{"formula": "monoclinic Pt4Zr4CN", "sg": "C2/m", "xc": "PET-OMat-S (machine-learned potential)", "formation energy per atom [eV/atom]": 0.22}
{"formula": "SnPtS4", "sg": "P-4m2", "case": "+3% uniaxial strain along [001], other dimensions held", "xc": "r2SCANh", "computed band-gap energy [eV]": 2.23}
{"formula": "monoclinic Ni2Co3Cu3Al2", "sg": "Pm", "xc": "r²SCAN", "cell volume per atom [Å³ per atom]": 11.7}
{"formula": "orthorhombic ZrCoNiZn", "sg": "F222", "case": "+3% biaxial strain in the (110) plane, other dimensions held", "xc": "DFT-LDA", "DOS near EF (about ±0.2 eV) [states/eV per atom]": 0.680, "Fermi-surface average of vF [10⁵ m/s]": 3.198}
{"formula": "tetragonal ZnY2SiN4", "sg": "I-42m", "xc": "r²SCAN", "cell volume per atom [Å³ per atom]": 14.1}
{"formula": "FrMnSb", "sg": "P4/nmm", "xc": "SCAN0", "computed Eg (direct) [eV]": 2.028, "highest spin moment of any atom [μB]": 4.400}
{"formula": "monoclinic RbTaP2O8", "sg": "C2/m", "case": "+1% uniaxial strain along [001]", "xc": "HSE", "computed band-gap energy [eV]": 5.04}
{"formula": "tetragonal W2Co3Al3", "sg": "P4mm", "xc": "GGA-PBEsol", "DOS near EF (about ±0.2 eV) [states/eV per atom]": 0.820}
{"formula": "triclinic C14H10Cl4FeO2S7", "sg": "P-1", "xc": "r2SCAN+D3(BJ)", "a [Å]": 7.376, "cell parameter along the b axis [Å]": 9.100, "c lattice constant [Å]": 17.44, "crystallographic density Dx [g/cm3]": 1.948, "avg. NN distance rNN [Å]": 1.429, "shortest H–neighbor distance in the first coordination shell [Å]": 1.083}
{"formula": "hexagonal EuNi2Ga", "sg": "P6_3/mmc", "xc": "HSE", "DOS near EF (about ±0.2 eV) [states/eV per atom]": 0.457, "spin polarization around the Fermi energy [%]": 7.11, "G_Hill [GPa]": 26.09, "Hill Young's modulus EH [GPa]": 69.17, "C11 [GPa]": 148.6, "C12 [GPa]": 75.17}
{"formula": "orthorhombic Ga3Al3N5P", "sg": "Pmm2", "case": "-1.5% uniaxial strain along [010]", "xc": "GGA-PBEsol", "cell volume per atom [Å³ per atom]": 12.1}
{"formula": "monoclinic Ba2BiTaO6", "sg": "C2/m", "case": "-3% biaxial strain in the (010) plane", "xc": "GGA-PBEsol", "remark": "doubtful: two programs disagree under PBEsol", "E_strain [meV/atom]": 23.83}